AgGaSeS [Pmm2], 1 + 1 superlattice by HSE06 → ΔHf -0.57 eV/atom
SbNbO4 [Cmc21] by r2SCAN → D_calc 5.551 g cm⁻³, mean nearest-neighbour distance 1.949 Å, a-axis length 3.929 Å, b lattice parameter 14.70 Å, c-axis length 5.774 Å, average bond length from Sb to its 7 closest atoms 2.519 Å; vs experiment: SbNbO4 (stibiocolumbite, Pna21): density = 5.68 g/cm³ (calculated from unit cell, X-ray)